With r²SCAN+rVV10//rev-vdW-DF2, we obtain for *CH3CCH → *CH3CC + *H over Mo(111) (remark: not checked against measurements) a ΔE_rxn (species adsorbed separately) of -0.40 eV.
Calculations on the reaction Ru(C6H6)* → Ru(cyclo[CCHCHCHCHCH])* + H* on Ru(10-15) with optB88-vdW//rev-vdW-DF2 (remark: this method puts whole depositions too far uphill) yield a ΔE_rxn (species adsorbed separately) of 0.12 eV.